First-principles data

When CdCaSrO2Cl2 in Cm is calculated with HSE06 hybrid DFT, the calculated bandgap energy is 4.74 eV.

When YTi(PO4)2 in C2 is calculated with HSE06 hybrid DFT, the calculated bandgap energy is 3.33 eV.

We ran HSE06 hybrid DFT on calcium rhodium nitride (CaRhN) in P4/mmm and found that its calculated bandgap energy is 0.00 eV.

We ran HSE06 hybrid DFT on iron tin chloride (Fe2SnCl8) in C2/m and found that its calculated bandgap energy is 2.45 eV.